DFT results

DFT-r2SCAN predicts that an O atom (bonded to 2 In and 1 Ga; 2.79 Å from the defect) at an O vacancy holding one H (charge +1; as H on metal; the missing O was bonded to 1 In, 1 Ga and 1 Zn; nearest metals In at 1.9 Å, Ga at 2.3 Å, Zn at 2.4 Å, In at 2.8 Å and In at 3.4 Å) in amorphous InGaZnO4 (remark: such values missed their lab check; a learned potential made the glass) has a quadrupole coupling C_Q of ¹⁷O of 3.06 MHz and a field-gradient asymmetry η of 0.58.